Simulation summary

| Compound | Case | Theory | Remark | Result |
|---|---|---|---|---|
| SiHMe3 adsorbed on bare GaAs(110) | coverage 0.74 per nm², intact | rev-vdW-DF2//r2SCAN+rVV10 | the same calculation in r2SCAN+rVV10 missed its lab check | Ead (negative values indicate attraction to the surface) -0.56 eV |
| RhCl3 on Rh(111) with 5.0 preadsorbed C2H5 per nm² | 1.01 nm² cell | optB88-vdW//rev-vdW-DF2 | the same calculation in rev-vdW-DF2 missed its lab check on clean surfaces; an adsorbed state may be short-lived; it may split as it lands | adsorption energy, with more negative values meaning stronger binding -3.70 eV; weakening of adsorption relative to the clean surface (positive if weaker) 1.19 eV |
| MeSH adsorbed on bare monoclinic ZrO2(-111) | coverage 0.75 per nm², intact | r2SCAN+rVV10 | not checked against measurements; at best metastable, as a reacted form is lower in r2SCAN+rVV10 | Ead (negative values indicate attraction to the surface) -1.05 eV |
| CH3 on Ru(0001) with 5.9 preadsorbed CO per nm² | 1.02 nm² cell | r2SCAN+rVV10//rev-vdW-DF2 | the same calculation in rev-vdW-DF2 missed its lab check on clean surfaces | adsorption energy, with more negative values meaning stronger binding -2.46 eV; weakening of adsorption relative to the clean surface (positive if weaker) 0.01 eV |